Simulation summary

Q: What does r²SCAN+rVV10 give for amorphous Al72Zr28 oxide (remark: a learned potential made the glass)?
A: The average Born effective charge of Al is 2.87 e, the average Born effective charge of O is -2.07 e and the average Born effective charge of Zr is 4.72 e.

Q: What does r²SCAN+rVV10 give for amorphous As39Se55S6 (remark: a learned potential made the glass)?
A: The average Born effective charge of As is 1.74 e, the average Born effective charge of S is -1.57 e and the average Born effective charge of Se is -1.07 e.

Q: What does r²SCAN+rVV10 give for Hf₀.₅₃Al₀.₂₇Si₀.₂O₁.₈₆ glass (remark: a learned potential made the glass)?
A: The average Born effective charge of Al is 2.93 e, the average Born effective charge of Hf is 4.71 e, the average Born effective charge of O is -2.13 e and the average Born effective charge of Si is 3.43 e.

Task: estimate the r²SCAN+rVV10 result for Si₀.₆₇P₀.₂Zr₀.₁₃O₂.₁ glass (remark: a learned potential made the glass).
Answer: average Born effective charge of O -1.70 e, average Born effective charge of P 3.58 e, average Born effective charge of Si 3.37 e and average Born effective charge of Zr 4.54 e

Task: estimate the r²SCAN+rVV10 result for silicon yttrium oxynitride glass (Y/(Si+Y) = 0.28, N/(N+O) = 0.6) (remark: a learned potential made the glass).
Answer: average Born effective charge of N -2.47 e, average Born effective charge of O -2.11 e, average Born effective charge of Si 3.18 e and average Born effective charge of Y 3.68 e

Q: What does r²SCAN+rVV10 give for silicon-boron-hydrogen glass (37 at.% Si, 35 at.% B and 28 at.% H, density 2.081 g/cm³) (remark: a learned potential made the glass)?
A: The average Born effective charge of B is -0.22 e, the average Born effective charge of H is -0.40 e and the average Born effective charge of Si is 0.54 e.

Task: estimate the r²SCAN+rVV10 result for amorphous P11Se89 (remark: a learned potential made the glass).
Answer: average Born effective charge of P 1.57 e and average Born effective charge of Se -0.20 e

Q: What does r²SCAN+rVV10 give for Ti₀.₈₅Hf₀.₁₅Ox glass (remark: a learned potential made the glass)?
A: The average Born effective charge of Hf is 5.46 e, the average Born effective charge of O is -2.64 e and the average Born effective charge of Ti is 5.25 e.

Task: estimate the r²SCAN+rVV10 result for Si₀.₅₂B₀.₃₄Mg₀.₁₄O₁.₆₉ glass (remark: a learned potential made the glass).
Answer: average Born effective charge of B 2.20 e, average Born effective charge of Mg 2.00 e, average Born effective charge of O -1.60 e and average Born effective charge of Si 3.24 e

Task: estimate the r²SCAN+rVV10 result for La₀.₅₉Ti₀.₄₁O₁.₇₁ glass (remark: a learned potential made the glass).
Answer: average Born effective charge of La 4.24 e, average Born effective charge of O -2.53 e and average Born effective charge of Ti 4.41 e

Task: estimate the r²SCAN+rVV10 result for silicon boron aluminum oxynitride glass (B/(Si+B+Al) = 0.29, Al/(Si+B+Al) = 0.15, N/(N+O) = 0.3) (remark: a learned potential made the glass; the cells have voids).
Answer: average Born effective charge of Al 2.70 e, average Born effective charge of B 2.04 e, average Born effective charge of N -2.00 e, average Born effective charge of O -1.71 e and average Born effective charge of Si 3.20 e

Q: What does r²SCAN+rVV10 give for amorphous Si69B31 oxynitride with 34% N (remark: a learned potential made the glass; the cells have voids)?
A: The average Born effective charge of B is 2.04 e, the average Born effective charge of N is -2.00 e, the average Born effective charge of O is -1.71 e and the average Born effective charge of Si is 3.22 e.